DFT results

- Mg2CdP2 (P-3m1): DFT-r2SCAN crystallographic density Dx 3.66 g cm⁻³, cohesive energy of the solid 2.77 eV atom⁻¹
- HfZrSiCl2 (#156): r2SCAN+rVV10 crystallographic density Dx 5.65 g cm⁻³, decomposition energy (negative if stable) 158 meV atom⁻¹, cohesive energy of the solid 5.44 eV atom⁻¹, N(EF) 0.36 per eV per atom
- Ba5Au2O8 (#139): DFT-r2SCAN crystallographic density Dx 7.63 g cm⁻³, decomposition energy (negative if stable) -20 meV atom⁻¹, cohesive energy of the solid 4.77 eV atom⁻¹
- antifluorite Rb2Te (Fm-3m): DFT-r2SCAN crystallographic density Dx 3.17 g cm⁻³, decomposition energy (negative if stable) -168 meV atom⁻¹, cohesive energy of the solid 2.46 eV atom⁻¹ [experiment: Rb2Te (phase not stated): density = 3.62 g/cm³ (pycnometric)]
- InNbTe2 (P-6m2): vdW-DF3-opt2 crystallographic density Dx 6.69 g cm⁻³, decomposition energy (negative if stable) 58 meV atom⁻¹, N(EF) 0.55 per eV per atom
- barium monoferrite (BaFe2S4): DFT-r2SCAN crystallographic density Dx 3.90 g cm⁻³, decomposition energy (negative if stable) 9 meV atom⁻¹, cohesive energy of the solid 4.48 eV atom⁻¹
- CuHg (Pm-3m): DFT-r2SCAN crystallographic density Dx 13.57 g cm⁻³, cohesive energy of the solid 1.99 eV atom⁻¹, N(EF) 0.252 per eV per atom
- MgAl2Ge2O8 (Cmce): DFT-r2SCAN crystallographic density Dx 4.54 g cm⁻³, decomposition energy (negative if stable) 40 meV atom⁻¹, cohesive energy of the solid 5.59 eV atom⁻¹
- BaPt3P (P4/nmm): DFT-r2SCAN crystallographic density Dx 12.84 g cm⁻³, decomposition energy (negative if stable) 35 meV atom⁻¹, cohesive energy of the solid 5.35 eV atom⁻¹, N(EF) 0.47 per eV per atom
- C15 HfMo2: DFT-r2SCAN crystallographic density Dx 11.43 g cm⁻³, decomposition energy (negative if stable) -117 meV atom⁻¹, cohesive energy of the solid 6.04 eV atom⁻¹, N(EF) 0.47 per eV per atom [experiment: HfMo2 (phase not stated): density = 11.5 g/cm³ (approximate)]
- NbTe2 (C2/m): vdW-DF3-opt2 crystallographic density Dx 7.36 g cm⁻³, N(EF) 0.519 per eV per atom [experiment: NbTe2 (hexagonal): density = 7.6 g/cm³ (298 K)]
- GaSb(PO4)2 (#5): DFT-r2SCAN crystallographic density Dx 3.54 g cm⁻³, decomposition energy (negative if stable) 30 meV atom⁻¹, cohesive energy of the solid 5.05 eV atom⁻¹
- Tl2FeGaSe4 (#121): r2SCAN+rVV10 crystallographic density Dx 6.90 g cm⁻³, decomposition energy (negative if stable) 45 meV atom⁻¹, cohesive energy of the solid 3.46 eV atom⁻¹
- Ti2NbO4 (I4/mmm): DFT-PBEsol crystallographic density Dx 5.92 g cm⁻³, N(EF) 0.48 per eV per atom
- CaPtSi (#62): DFT-r2SCAN crystallographic density Dx 7.82 g cm⁻³, decomposition energy (negative if stable) 61 meV atom⁻¹, cohesive energy of the solid 5.15 eV atom⁻¹, N(EF) 0.45 per eV per atom
- RbInS2 (#140): r2SCAN+rVV10 crystallographic density Dx 4.10 g cm⁻³, decomposition energy (negative if stable) 24 meV atom⁻¹, cohesive energy of the solid 3.56 eV atom⁻¹
- K2Mg8Cd9 (#166): DFT-r2SCAN crystallographic density Dx 4.62 g cm⁻³, decomposition energy (negative if stable) 22 meV atom⁻¹, cohesive energy of the solid 1.39 eV atom⁻¹, N(EF) 0.34 per eV per atom
- GeBr (#164): r2SCAN+rVV10 crystallographic density Dx 4.25 g cm⁻³, cohesive energy of the solid 3.17 eV atom⁻¹
- TaW2Al8 (#12): DFT-r2SCAN crystallographic density Dx 7.61 g cm⁻³, decomposition energy (negative if stable) 28 meV atom⁻¹, cohesive energy of the solid 5.02 eV atom⁻¹, N(EF) 0.42 per eV per atom
- TlLaCd2Se4 (#166): r2SCAN+rVV10 crystallographic density Dx 6.08 g cm⁻³, cohesive energy of the solid 3.65 eV atom⁻¹
- Hf4InC2S (P-6m2): DFT-r2SCAN crystallographic density Dx 11.32 g cm⁻³, decomposition energy (negative if stable) -4 meV atom⁻¹, cohesive energy of the solid 6.91 eV atom⁻¹, N(EF) 0.18 per eV per atom
- CaZn2 (#191): DFT-r2SCAN crystallographic density Dx 4.40 g cm⁻³, decomposition energy (negative if stable) 28 meV atom⁻¹, cohesive energy of the solid 1.96 eV atom⁻¹, N(EF) 0.62 per eV per atom
- LiCuAl (#189): DFT-PBE crystallographic density Dx 3.84 g cm⁻³, decomposition energy (negative if stable) 37 meV atom⁻¹, cohesive energy of the solid 3.03 eV atom⁻¹, N(EF) 0.29 per eV per atom
- La2Cd3In (#25), NM calculation: DFT-r2SCAN crystallographic density Dx 7.25 g cm⁻³, N(EF) 0.759 per eV per atom